DFT results

SiSe2 (P21/c) by r2SCAN+rVV10 → E_f -0.50 eV per atom [measured: SiSe2 (phase not stated): formation enthalpy = -177.6 kJ/mol (single crystal, 298.15 K, fluorine combustion calorimetry)]
monoclinic In3As5F12 (Cc, #9) by r2SCAN+rVV10 → E_f -2.02 eV per atom
monoclinic Nb2SiO7 (C2, #5) by r2SCAN+rVV10 → E_f -2.96 eV per atom
rhombohedral Ti2V3S6 (R-3, #148) by r2SCAN → E_f -1.44 eV per atom
tetragonal CoZnPF (P4/nmm, #129) by r2SCAN+rVV10 → E_f -1.03 eV per atom
Heusler ScPt2Sn by r2SCAN → E_f -0.93 eV per atom
rhombohedral TaWFe6 (R-3m, #166) by r2SCAN → E_f 0.17 eV per atom
orthorhombic Mg4BAsSe4 (Cmc2_1, #36), non-spin-polarized by r2SCAN+rVV10 → E_f -1.10 eV per atom
Co2InAlO6 (P212121) by r2SCAN+U → E_f -1.89 eV per atom
MoAl12 (Im-3) by r2SCAN → E_f -0.11 eV per atom
tetragonal CuO (I4_1/acd, #142) by r2SCAN+U → E_f -0.76 eV per atom [measured: CuO (tenorite, C2/c): formation enthalpy = -157.3 kJ/mol (298 K)]
Heusler Rh2MnSi by r2SCAN+rVV10 → E_f -0.75 eV per atom
Ba3Ni3As4 (Fmmm) by r2SCAN → E_f -0.88 eV per atom
monoclinic RhOF (P2_1/c, #14) by r2SCAN → E_f -1.26 eV per atom
orthorhombic BaNi2Ge (Pmmn, #59) by r2SCAN → E_f -0.39 eV per atom
trigonal Li3ScNi2 (P3m1, #156) by r2SCAN → E_f -0.22 eV per atom
rhombohedral K4CdP2 (R-3m, #166) by r2SCAN → E_f -0.48 eV per atom
hexagonal Y3BO3N2 (P-6m2, #187) by r2SCAN → E_f -2.78 eV per atom
triclinic ScWP2 (P-1, #2) by r2SCAN+rVV10 → E_f -0.87 eV per atom
rhombohedral Cu8In6RhSnO16 (R-3m, #166) by r2SCAN → E_f -1.22 eV per atom
trigonal ordered MoTe1.5Se0.5 (P3m1, #156) by r2SCAN+rVV10 → E_f -0.40 eV per atom
rhombohedral Mg3InN3 (R-3m, #166) by r2SCAN → E_f -0.65 eV per atom
triclinic MgFe2Si4O12 (P-1, #2) by r2SCAN+U+rVV10 → E_f -2.69 eV per atom
LaNbO3 (P4/mbm) by r2SCAN → E_f -3.01 eV per atom